Calculated properties

formula  case  theory  remark  difference of the In 3d binding energy from that of gaseous InCl3 (the solid's counted from the valence band maximum of Si, and the gas's from the vacuum level) [eV]
SiO₂ film on the Si(001) substrate  added In atom (bonded to 1 H at 1.98 Å and 3 Si at 2.50 to 2.53 Å; 3.9 Å into the Si from the interface) at In on Si's site with added H (charge 0; 3.2 Å into the Si from the interface) in a stack  r2SCAN ΔSCF on HSE06 geometries  atoms' shifts narrowly missed their lab check; one small model of the interface  -9.44